Computed values

At the LDA level, zirconium titanate (ZrTiO4) (Cmmm, No. 65) (+3.6% isotropic strain within the (001) plane) shows a lattice parameter along the a axis of 6.830 Å, a unit cell dimension b of 6.893 Å, a cell length c of 3.023 Å, a ρ of 4.739 g/cm^3, a mean nearest-neighbour distance of 2.003 Å and a shortest center-to-vertex distance in the Ti coordination polyhedron of 1.977 Å. As measured, unstrained ZrTiO4 (orthorhombic, Pbcn) has a density of 5.15 g/cm³ (theoretical density from unit cell). At the PBE0@PBE level, magnesium monoxide (MgO) (Fm-3m, No. 225) (+2.4% biaxial strain in (001), no Poisson relaxation) shows a computed minimum vertical band gap of 6.408 eV. Measurements on unstrained MgO (magnesia, Fm-3m) find a band gap of 7.8 eV. At the PBE+D3 level, defect chalcopyrite cadmium selenogallate (-0.75% isotropic strain within the (110) plane) shows a computed E_gap of 1.45 eV. Experimentally, unstrained CdGa2Se4 (defect chalcopyrite, I-4) has a band gap of 2.43 eV (298 K). At the PET-OMat-S (machine-learned potential) level, Co6TaTi (P4/mmm, No. 123) shows a Voigt–Reuss–Hill shear modulus of 105.9 GPa, a Young's modulus (Voigt–Reuss–Hill average) of 271.9 GPa, a C11 of 287.2 GPa, a C12 of 171.6 GPa, a C13 of 170.0 GPa and a C33 of 286.4 GPa. According to PBEsol, ZrSi2N4 (R3m) (+2.4% biaxial strain in the (0001) plane) has a static dielectric constant ε0 of 26.6. According to PBEsol, Bi2VCr (P-3m1, No. 164) (-0.8% isotropic strain within the (0001) plane) has a lattice parameter along the a axis of 4.023 Å, a cell length c of 6.162 Å, a ρ of 10.01 g/cm^3, a mean nearest-neighbour distance of 2.780 Å, a shortest center-to-vertex distance in the Bi coordination polyhedron of 2.772 Å and a distance from bismuth to the furthest atom in its first coordination sphere of 2.802 Å. At the PBE level, Ni3Pd (C2/m, No. 12) (uniaxial [001] strain of +2.4%, laterally clamped) shows a near-Fermi-level density of states (DOS, window half-width ≈ 0.2 eV) of 1.709 states/eV per atom, a spin polarization near the Fermi level of -79.36 %, a maximum local spin moment of 0.744 μB, a strain energy Es of 4.873 meV atom⁻¹ and a uniaxial stress (+ tensile, − compressive) of 5.454 GPa. At the HSE06@PBE level, AsPTe3 (C2/m, No. 12) (remark: doubtful: the step to a band edge, which was taken from another method's bands, may not hold here) shows a computed E_gap of 0.48 eV. At the PBEsol level, Cr3O (P-31c) (+2.4% uniaxial strain along [0001]) shows an average volume per atom of 10.0 Å³ per atom. At the LDA level, zinc-blende GaN (F-43m) shows a computed minimum vertical band gap of 1.585 eV. In the lab, GaN (F-43m) shows a band gap of 3.3 eV (zincblende, 0 K). At the SevenNet-0 (machine-learned potential) level, TiHf2CN2 (P-3m1, No. 164) shows an average volume per atom of 11.3 Å³ per atom. At the AM05 level, a two-dimensional crystal of carbon (C) (+1% in-plane uniaxial strain perpendicular to the shortest lattice vector) (remark: doubtful) shows a work function of 4.27 eV. According to PBEsol, In3Li5O4 (C2/m) has an E_form of -1.14 eV/atom. According to WC, ReWO6 (P4/mmm, No. 123) has a computed E_gap of 0.00 eV. At the MACE-MPA-0 (machine-learned potential) level, GaInLu2O6 (P-6m2, No. 187) shows a lowest zone-center optical phonon frequency (negative if imaginary) of -45.68 1/cm. According to PBEsol, NiCoFe2 (P-6m2, No. 187) (+1% isotropic strain within the (11-20) plane) has an average volume per atom of 10.7 Å³ per atom.